DFT-PBEsol run on HfO2:Gd (Pca2₁, 12.5% cation-site substitution, 3.12% of O sites vacant for charge balance), clamped to the polar phase's (001) plane at 0% biaxial strain, in its own lowest orientation, one quasi-random Hf28Gd4O62 cell (remark: not checked against measurements) finished: shortest cell edge in the pseudocubic setting = 5.063 Å, median of the three pseudocubic lattice parameters = 5.115 Å, longest pseudocubic lattice parameter = 5.250 Å
DFT (LDA) run on antipolar HfO2 (orthorhombic, Pbca, No. 61) with site occupancies of 12.5% Gd (cation) and 6.25% F (anion), stress-free, one quasi-random Hf28Gd4O60F4 cell (remark: not checked against measurements) finished: shortest cell edge in the pseudocubic setting = 5.012 Å, median of the three pseudocubic lattice parameters = 5.067 Å, longest pseudocubic lattice parameter = 5.210 Å
DFT (LDA) run on ZrO2 with the monoclinic P21/c structure, C incorporated on 3.12% of anion sites, O-site vacancies (3.12%) providing charge compensation, stress-free, Zr32C2O60 cell (remark: not checked against measurements) finished: shortest cell edge in the pseudocubic setting = 5.113 Å, median of the three pseudocubic lattice parameters = 5.168 Å, longest pseudocubic lattice parameter = 5.281 Å
r2SCAN+rVV10 run on antipolar orthorhombic (Pbca) Hf0.75Zr0.25O2 with Ba on 3.12% of the cation sites and compensating vacancies on 1.56% of the O sites, stress-free, one quasi-random Hf23Zr8BaO63 cell (remark: not checked against measurements) finished: shortest cell edge in the pseudocubic setting = 5.004 Å, median of the three pseudocubic lattice parameters = 5.089 Å, longest pseudocubic lattice parameter = 5.255 Å
r2SCAN+rVV10 run on vacancy-compensated Ga-doped ZrO2 in the antipolar Pbca structure, 12.5% Ga on cation sites, 3.12% V_O on O sites, clamped to the polar phase's (111) plane at 0% biaxial strain, in its own lowest orientation, one quasi-random Zr28Ga4O62 cell (remark: not checked against measurements) finished: shortest cell edge in the pseudocubic setting = 5.022 Å, median of the three pseudocubic lattice parameters = 5.072 Å, longest pseudocubic lattice parameter = 5.243 Å
DFT-PBEsol run on Al-doped monoclinic ZrO2 (P21/c) with Al on 12.5% of cation sites and charge-compensating vacancies on 3.12% of O sites, clamped to the polar phase's (111) plane at +2% biaxial strain, in its own lowest orientation, one quasi-random Zr28Al4O62 cell (remark: not checked against measurements) finished: shortest cell edge in the pseudocubic setting = 4.913 Å, median of the three pseudocubic lattice parameters = 5.103 Å, longest pseudocubic lattice parameter = 5.325 Å
DFT (r2SCAN) run on Pca2₁ Hf0.5Zr0.5O2 with 12.5% Ti on the cation sites, clamped to the polar phase's (001) plane at +2% biaxial strain, in its own lowest orientation, one quasi-random Hf14Zr14Ti4O64 cell (remark: not checked against measurements) finished: shortest cell edge in the pseudocubic setting = 4.978 Å, median of the three pseudocubic lattice parameters = 5.109 Å, longest pseudocubic lattice parameter = 5.371 Å
r2SCAN+rVV10 run on polar o-HfO2 co-doped on the cation sublattice with Al (6.25%) and Ta (6.25%), clamped to the polar phase's (001) plane at +2% biaxial strain, in its own lowest orientation, one quasi-random Hf28Al2Ta2O64 cell (remark: not checked against measurements) finished: shortest cell edge in the pseudocubic setting = 4.933 Å, median of the three pseudocubic lattice parameters = 5.079 Å, longest pseudocubic lattice parameter = 5.338 Å
hybrid DFT (HSE06) run on tetragonal (P42/nmc) ZrO2 with Sc on 6.25% of the cation sites and W on 3.12% of the cation sites, stress-free, one quasi-random Zr29Sc2WO64 cell (remark: not checked against measurements) finished: shortest cell edge in the pseudocubic setting = 5.074 Å, median of the three pseudocubic lattice parameters = 5.077 Å, longest pseudocubic lattice parameter = 5.226 Å
DFT (r2SCAN) run on vacancy-compensated Sr-doped Hf0.5Zr0.5O2 in the antipolar Pbca structure, 6.25% Sr on cation sites, 3.12% V_O on O sites, clamped to the polar phase's (001) plane at 0% biaxial strain, in its own lowest orientation, one quasi-random Hf15Zr15Sr2O62 cell (remark: not checked against measurements) finished: shortest cell edge in the pseudocubic setting = 5.058 Å, median of the three pseudocubic lattice parameters = 5.120 Å, longest pseudocubic lattice parameter = 5.290 Å
DFT (LDA) run on La,H-codoped t-HfO2 (P42/nmc) with 6.25% La on the cation sublattice and 3.12% H on the anion sublattice, stress-free, one quasi-random Hf30La2O62H2 cell (remark: not checked against measurements; the tetragonal cell is distorted, and is tetragonal only on average) finished: shortest cell edge in the pseudocubic setting = 5.039 Å, median of the three pseudocubic lattice parameters = 5.066 Å, longest pseudocubic lattice parameter = 5.107 Å
DFT-PBEsol run on HfO2:Y,H (Pbcn, Y cation fraction 3.12%, H anion fraction 1.56%), stress-free, one quasi-random Hf31YO63H cell (remark: not checked against measurements) finished: shortest cell edge in the pseudocubic setting = 4.923 Å, median of the three pseudocubic lattice parameters = 5.200 Å, longest pseudocubic lattice parameter = 5.701 Å